Calculated properties

At the rev-vdW-DF2//r2SCAN+rVV10 level, the reaction N-H* + SiHMe(OEt)2 → N-SiHMe(OEt)* + EtOH (first ligand exchange) on (0001) face of β-Si3N4 bearing 6.0 NH2 and 6.0 NH per 100 Å² (A_cell = 1.50 nm²) (remark: r2SCAN+rVV10 missed its lab check on barriers; a higher saddle may lie on the way) shows a forward barrier from the adsorbed state of 1.26 eV, a ΔE‡ relative to separated reactants of 0.60 eV, a reverse activation energy relative to the adsorbed products of 0.65 eV and an overall barrier E_b (biggest climb from any state to a downstream state, up to and including desorption) of 1.26 eV.
According to ωB97M-V//ωB97X-D3(BJ), gaseous MoCl3(NCMe) (name: (acetonitrile)trichloromolybdenum) has an energy of the relaxed, rearranged anion relative to the anion at the neutral geometry of -1.15 eV.
At the r2SCAN+rVV10 level, the reaction Sn-O-H* + LaCp3 → Sn-O-La(C5H5)2* + CpH (next cycle's ligand exchange; following O-H* + SnCl4 → O-SnCl3* + HCl and then O-SnCl3* + H2O → O-SnCl2(OH)* + HCl and then O-SnCl2(OH)* + H2O → O-SnCl(OH)2* + HCl and then O-SnCl(OH)2* + H2O → O-Sn(OH)3* + HCl; the grafted Sn is bonded to one O and one OH of the surface) on OH-terminated α-cristobalite SiO2(101) with 4.9 OH nm⁻² as single silanols (A_cell = 1.63 nm²) (remark: the starting surface has a lower form) shows an ε_HOMO of the starting slab relative to the vacuum level of -7.86 eV, a lowest unoccupied orbital energy of the unreacted slab on the vacuum scale of -2.91 eV and a Δμ_z per cell at the TS relative to the surface before reaction (z along the outward normal) of 0.07 e Å.
According to harmonic transition-state theory on RPBE//rev-vdW-DF2, the reaction CH2CCHCO* → CHCCHCO* + H* on Al/Ru-terminated RuAl(110) has a decadic logarithm of the forward rate coefficient in s⁻¹ at 200 °C of 12.8, a decadic logarithm of the forward rate coefficient in s⁻¹ at 300 °C of 12.8, a decadic logarithm of the forward rate coefficient in s⁻¹ at 400 °C of 12.9 and a log10 of the reverse rate constant in s⁻¹ at 300 °C, per site at unit coverages of 7.0.
According to HSE06 on r2SCAN geometries, an O atom (bonded to 2 In and 2 Zn; 2.81 Å from the defect) at interstitial H (charge -1; as H on metal; nearest metals In at 1.9 Å, In at 1.9 Å, In at 2.5 Å, In at 3.1 Å and In at 3.4 Å) in amorphous In-Zn oxide (In:Zn = 2:1) (remark: such values missed their lab check; a learned potential made the glass; the structure isn't a minimum in HSE06; usually not the lowest form at this charge; includes a lasting rearrangement of the glass) has a ¹⁷O QCC (C_Q) of -2.69 MHz.
At the r2SCAN+rVV10 level, a shorted metal-ferroelectric-metal structure of Pca2_1 Hf0.5Zr0.5O2(001) with W(110) as top and bottom electrodes (8 cation planes thick, ordered alloy, bcc W strained to fit the film, abrupt single-domain model, polarization counted from cubic fluorite, with Ti in place of the metal of the electrode's first plane at its top interface, polarized away from the top interface, at the interface that the polarization points away from) (remark: not checked against measurements) shows an areal density of Hf(film)–Ti(electrode) contacts of 12.6 per nm², a smallest interatomic separation between film-side Hf and electrode-side Ti of 2.99 Å and an average contact length d_avg from hafnium in the film to titanium in the electrode of 3.42 Å.
At the ωB97M-V/SMD//B3LYP-D4 level, the earliest transition state on the aqueous H2O2 oxidation path of the Ge-Si bond of the SiGe cluster GeH2(SiH3)-SiH3 (1 further explicit water, etchant at 1 mol/L, multistep oxidation; at this point: Si-O forms) shows a WBI of the Ge–Si bond to the leaving group of 0.96, an IAO-derived charge of the germanium center of 0.04 e and a q_IAO(leaving Si) of 0.50 e.
According to HSE, a Be dopant on a Zr site (Be(Zr)) in monoclinic zirconium dioxide in P2_1/c (charge -1, spin 1/2, about C1 symmetry, nucleus: Zr with 7 O at 2.03 to 2.29 Å, 4.25 Å from the atom with the most spin) (remark: this charge is never the stable one; the isotropic part lacks core polarization) has a ⁹¹Zr anisotropic hyperfine coupling constant b (A∥ = a + 2b) of -5.47 MHz.
At the r2SCAN+rVV10 level, the ligand transfer F* + AlCl3 → Cl* + AlFCl2, which hands Cl to a top In atom (originally bonded to 6 F) on InF3(01-12) (1.17 nm² cell) (remark: this method missed its lab check on barriers; a higher saddle may lie on the way; a lower path may exist; a more strongly bound state lies off this path) shows a largest cumulative energy rise from any state to a later one on the reaction and desorption pathway of 1.98 eV.
At the r²SCAN level, cleavage fracture on (010) planes in hafnia in Pca2_1 (polar orthorhombic structure, axes b < c < a, with a stepped cut in a cell of 5.24 × 10.10 Å) (remark: not checked against measurements) shows a relaxed cleavage energy (sum over both faces, most stable structure found in r2SCAN) of 3.79 J/m^2.
According to optB88-vdW//rev-vdW-DF2, Al(CH3)3 on CH3/Mo(321) at a precoverage of 7.2 CH3/nm² (slab cell with a surface area of 1.11 nm²) (remark: the same calculation in rev-vdW-DF2 missed its lab check on clean surfaces; it may split as it lands; an adsorbed state may be short-lived; the search may have missed a lower arrangement of the layer; it binds differently on the clean surface) has a change in adsorption energy relative to the clean surface (positive = weaker binding) of 1.61 eV.
At the r2SCAN+rVV10 level, beryllium and hafnium co-doped GaN, rocksalt phase, at 4.17% and 4.17% of the cation sites, respectively (zero stress, one Ga44Be2Hf2N48 special quasirandom structure (SQS)) (remark: this method missed its lab check) shows a relative energy with respect to the wurtzite phase of 805.6 meV per formula unit.
According to optB88-vdW//rev-vdW-DF2, the reaction Rh(acac)(CO)2(g) + 2 O3(g) → Rh(s) + 3 CO2(g) + 4 CO(g) + 7/2 H2(g) (acac: acetylacetonate) (remark: this method missed its lab check, putting depositions too far uphill) has a reaction energy (electronic) of -10.25 eV, a reaction free energy at 200 °C with each gas at 1 bar of -15.89 eV, a reaction free energy at 300 °C with each gas at 1 bar of -16.89 eV and a reaction free energy at 400 °C with each gas at 1 bar of -17.89 eV.
According to r2SCAN with a full core hole, an O atom (neighbours In at 2.14 Å (which has 5 O), In at 2.15 Å (6 O), In at 2.21 Å (5 O), In at 2.38 Å (6 O); 2.42 Å from the defect) at an O vacancy (charge 0; the missing O was bonded to 4 In; nearest metals In at 2.0 Å, In at 2.2 Å, In at 2.5 Å, In at 2.5 Å and In at 3.4 Å) in a-In2O3 (convolved with a 1 eV broadening function, energies calibrated on the observed peak of ZnO) (remark: not checked against measurements; a learned potential made the glass; it may ionize in a larger cell) has an O K-edge absorption cross section at the 1st of 3 peaks of 0.91 Mb, a σ_peak (O K-edge, 2nd of 3 peaks) of 0.61 Mb and an O K-edge absorption cross section at the 3rd of 3 peaks of 0.86 Mb.
According to PBE0-D3(BJ)//ωB97X-D3(BJ), the gas-phase protolysis Al(N(CH3)2)3 + CH3SH → Al(N(CH3)2)2(CH3S) + HN(CH3)2 has a heat of reaction ΔH at 298 K of -22.4 kJ/mol.
According to r²SCAN, heavily aluminum-doped GaN (P63mc, 6.25% of the gallium replaced, 2.7×10²¹ dopant atoms/cm³) (regular array of uncharged dopant atoms, r2SCAN-optimized cell of the undoped host, site point group 3m) (remark: not checked against measurements) has a ⟨d_NN⟩ around Al of 1.899 Å, a shift of Al away from its nominal lattice site of 0.00 Å and an average bond length of the replaced host atom before doping of 1.948 Å.
At the rev-vdW-DF2 level, Al(N(CH3)2)3 adsorbed on Al/Cu-terminated η2-CuAl(001) (axes b < c < a) shows a nearest surface Cu distance from adsorbate Al of 2.42 Å, a d_min(Al_ads-Al_surf) of 2.80 Å, a nearest surface Al distance from adsorbate N of 2.01 Å, a max. Al-N bond length (adsorbate) of 2.01 Å and a max. C-N bond length (adsorbate) of 1.48 Å.
According to GGA-PBEsol, polar Pca2₁ ZrO2 containing Gd on 12.5% of cation sites together with compensating O-site vacancies on 3.12% of O sites ((001) film, +2% epitaxial strain, one Zr28Gd4O62 SQS supercell) (remark: not checked against measurements; a more distorted form of the stress-free polar phase is lower) has a direction-averaged clamped-strain static permittivity of 28.9, a low-frequency dielectric constant along the growth direction at constant strain of 31.8, a mean high-frequency relative permittivity of 5.30, an ε_a at fixed strain (static, long axis) of 23.8, a b-axis static k value at fixed strain of 31.2 and a static k value along the polar c axis at fixed strain of 31.8.
At the harmonic transition-state theory on r2SCAN+rVV10//rev-vdW-DF2 level, the reaction Ni(CH2CHCH2)(Cp)* → Ni(CH2CHCH)(Cp)* + H* on Ni-terminated δ-Ni2Si(100) (axes b < a < c) precovered with 3.8 Cl per nm² (slab cell with a surface area of 1.05 nm²) (remark: the same calculation in rev-vdW-DF2 missed its lab check on clean surfaces' barriers; the layer rearranges into a higher form than its reference, and a lower one may exist; the barrier may be too high, as the path starts above the reactants' lowest state; may be too fast, as any rise to the separated fragments isn't counted) shows a decadic logarithm of the forward rate coefficient in s⁻¹ at 200 °C of 8.7, a decadic logarithm of the forward rate coefficient in s⁻¹ at 300 °C of 9.6 and a decadic logarithm of the forward rate coefficient in s⁻¹ at 400 °C of 10.3.
According to binary-encounter-Bethe (BEB) theory on Hartree-Fock orbitals with an ωB97M-V threshold, gaseous SiF3(NEt2) (name: (diethylamino)trifluorosilane) (remark: this method missed its lab check) has a peak total electron-impact ionisation cross-section of 16.6 Å².
At the r2SCAN molecular dynamics level, one impact of a neutral 15 eV Ar atom on freestanding monolayer h-BN (incident along the normal, on a line that passes 0.71 Å from B at the top and 0.73 Å from N at the top, slab at 0 K) (remark: one trajectory, not a mean) shows a max. Ar depth relative to the highest host atom (positive below, negative above) of -1.10 Å, a minimum projectile–B distance along the trajectory of 1.66 Å, a minimum projectile–N distance along the trajectory of 1.95 Å, a max. recoil KE of any B slab atom of 1.48 eV and a max. recoil KE of any N slab atom of 4.02 eV.
According to ωB97X-D3(BJ), the gas-phase abstraction reaction of HfI4 with SiCl3 to give HfI3 and SiCl3I has a partial atomic charge (Hirshfeld) on Hf in product 1 of 0.37 e, a new Si–I bond length in the second product of 2.39 Å, a Mayer's bond order for the new silicon-iodine bond in the second-listed product of 1.24 and a Si Hirshfeld charge (product 2) of 0.29 e.
At the rev-vdW-DF2 level, SiH3SiHSiH3 adsorbed on (112)-oriented, Si-terminated tetragonal WSi2 after prior adsorption of 12.9 O atoms/nm² (slab cell with a surface area of 1.24 nm²) (remark: this method missed its lab check on clean surfaces; the surface itself rearranges; may include a further rebuilding of the surface) shows a formation energy ΔE_f with respect to gaseous SiH4 and H2 of -0.44 eV and a change in adsorption energy relative to the clean surface (positive = weaker binding) of 0.69 eV.
At the binary-encounter-Bethe (BEB) theory on G0W0 levels//ωB97X-D3(BJ) level, gaseous RhMe3 (name: trimethylrhodium) (remark: not checked against measurements) shows a total ionisation cross section σ_ion for 70 eV electrons of 18.1 Å², a total ionisation cross section σ_ion for 100 eV electrons of 17.5 Å², a total ionisation cross section σ_ion for 200 eV electrons of 13.8 Å², a total ionisation cross section σ_ion for 500 eV electrons of 8.11 Å² and a total ionisation cross section σ_ion for 1000 eV electrons of 4.92 Å².